Calculated properties

r²SCAN predicts that fcc Cu Σ11 (332)[11̄0] symmetric tilt grain boundary containing Al solute (one solute atom per 1.20 nm²) (remark: not checked against measurements) has a ΔE_seg,FS from substitutional bulk Cu, solute in as-cleaved position, negative if bound of -0.16 eV.